We ran DFT-LDA on a neutral S interstitial in Sc3AsS2 [Immm] (30-atom cell) and found that its density of states within about 0.4 eV of the Fermi energy is 0.440 states/eV per atom.
When the Cl$_{\mathrm{S}}$ defect (site 1 of 7) in Mo$_{2}$Nb$_{2}$S$_{7}$Se [P3m1] (1 in 21) is calculated with HSE06+D3(BJ), the density of states within about 0.4 eV of the Fermi energy is 0.265 states/eV per atom.
When V6MoFe [P4/mmm] is calculated with r2SCAN-L, the density of states within about 0.4 eV of the Fermi energy is 1.101 states/eV per atom.
When a neutral Ru vacancy (site 1 of 11) in Ru15Rh [Amm2] (48-atom cell) is calculated with HSE06 hybrid DFT, the density of states within about 0.4 eV of the Fermi energy is 0.678 states/eV per atom.
When CoCu$_{3}$NiRu$_{2}$ [Imm2] is calculated with r2SCAN meta-GGA, the density of states within about 0.4 eV of the Fermi energy is 0.995 states/eV per atom, the spin polarization ratio near the Fermi energy is -15.02 %, the max. atomic spin moment m$_{s}$ is 1.813 Bohr magnetons and the ΔE$_{mix}$ vs. Imm2 CoNi$_{3}$Cu$_{3}$ and Imm2 CoRu$_{3}$Cu$_{3}$ is 61.59 meV/atom.
We ran r2SCAN meta-GGA on the Co$_{\mathrm{Nb}}$ defect (4-fold site) in γ-N$_{3}$Nb$_{4}$ [I4/mmm] (12.5% Co) and found that its density of states within about 0.4 eV of the Fermi energy is 0.424 states/eV per atom, its spin polarization ratio near the Fermi energy is -3.55 %, its net spin magnetisation per cell is 1.737 Bohr magnetons and its max. atomic spin moment m$_{s}$ is 1.704 Bohr magnetons.
When the neutral B$_{\mathrm{i}}$ defect in Cu$_{3}$GeMg$_{2}$ [R$\bar{3}$m] (24-atom cell) is calculated with r2SCAN meta-GGA, the density of states within about 0.4 eV of the Fermi energy is 0.230 states/eV per atom.
When Ga$_{3}$In$_{4}$SeTe$_{6}$ [P$\bar{1}$] is calculated with GGA-PBEsol, the density of states within about 0.4 eV of the Fermi energy is 0.437 states/eV per atom.
We ran HISS on LaPd4Se2 [P42/mnm] and found that its density of states within about 0.4 eV of the Fermi energy is 0.341 states/eV per atom.
We ran rev-vdW-DF2 on Bi incorporated on the Te sublattice (BiTe) (site 3 of 4) in HfSnTe4 [P3m1] (substitution level 1/16) and found that its density of states within about 0.4 eV of the Fermi energy is 0.484 states/eV per atom.
We ran GGA-PBEsol on AlCuNiZr [P$\bar{6}$m2] and found that its density of states within about 0.4 eV of the Fermi energy is 0.575 states/eV per atom.
When the Zr$_{\mathrm{La}}$ defect in BiLaY [I4/mmm] (1 in 10) is calculated with GGA-PBEsol, the density of states within about 0.4 eV of the Fermi energy is 0.958 states/eV per atom.
When MgAg2Cu [Fmmm] is calculated with r2SCAN meta-GGA, the density of states within about 0.4 eV of the Fermi energy is 0.276 states/eV per atom.
We ran HISS on the Sn$_{\mathrm{In}}$ defect (site 1 of 5) in AlAs$_{2}$In$_{5}$N$_{4}$ [P3m1] (1 in 15) and found that its density of states within about 0.4 eV of the Fermi energy is 0.089 states/eV per atom.
We ran r2SCAN+SOC on the neutral N$_{\mathrm{i}}$ defect in Ir$_{4}$La$_{3}$P$_{4}$ [Immm] (33-atom cell) and found that its density of states within about 0.4 eV of the Fermi energy is 0.370 states/eV per atom.
We ran r2SCAN meta-GGA on the Sc$_{\mathrm{V}}$ defect in A15 AuV$_{3}$ (1 in 24) and found that its density of states within about 0.4 eV of the Fermi energy is 1.276 states/eV per atom.